Calculated properties

With r²SCAN, we obtain for a Co_Ge center in alpha-quartz germanium oxide (remark: this charge state isn't settled) a distance between Co and its nearest neighbor O in the -1 charge state of 1.83 angstrom, an off-center displacement of Co (charge state -1) of 0.06 angstrom, a distance between Co and its nearest neighbor O in the -2 charge state of 1.93 angstrom and an off-center displacement of Co (charge state -2) of 0.11 angstrom.